r2SCAN-D4/SMD//B3LYP-D4 with 12 explicit outer waters predicts that the aqueous half-reaction [MoO2F2(H2O)2] + e⁻ ⇌ [MoOF2(OH)2]⁻ + H2O (remark: the method's mean absolute error on like measurements is 0.30 V) has a standard reduction potential vs SHE of -0.30 V.